Formula & Case & Functional & Remark & Quadrupole coupling C_Q of ⁶⁷Zn [MHz] \\
\hline
a-InGaZnO$_{4}$ cooled at a rate of 270 × 10¹² K/s & Zn atom (bonded to 4 O at 1.88 to 2.47 Å), no defects, quench #3 & HSE06 on r²SCAN geometries & such values missed their lab check; a learned potential made the glass & 45.6 \\